Simulation summary

Formula; System; Functional; Remark; Result
monoclinic hafnium oxide; point defect As_O, threefold O site, charge +1, As relaxed off the site, like an interstitial beside a vacancy, no free-carrier scattering, averaged over directions; r2SCAN + T-matrix and Boltzmann transport; "this method missed its lab check on dopants that give free carriers; the defect's scattering is probably a little low; the host's anharmonic force constants fit less well than usual"; "defect density threshold for 10% suppression of κph at T = 300 K 2.2e+19 cm⁻³; defect density threshold for 50% suppression of κph at T = 300 K 3.5e+20 cm⁻³"
bare Si(100) in the p(2×2) buckled-dimer reconstruction; I atom (bonded to Ti) of intact adsorbed TiI4, coverage 0.85 per nm²; HSE06 ΔSCF on r2SCAN+rVV10 geometries; "not checked against measurements; at best metastable, as a reacted form is lower; a charge-transfer final state, so the main line may lie higher"; core-level I 3d5/2 binding-energy shift (relative to I bonded to Ti in gaseous titanium tetraiodide) -2.03 eV